Computed values

rhenium grain-boundary diffusion along the CSL Σ5 (210)[001] symmetric tilt boundary in face-centred cubic rhodium was studied in DFT-PBEsol (remark: the same calculation in r2SCAN missed its lab check), where its diffusion barrier of the Re_RhV_Rh pair along [001] equals 1.66 eV, its diffusion barrier of the Re_RhV_Rh pair along [1-20] equals 1.75 eV, its migration energy of the Re interstitial or interstitialcy along [001] equals 1.11 eV and its migration energy of the Re interstitial or interstitialcy along [1-20] equals 1.46 eV.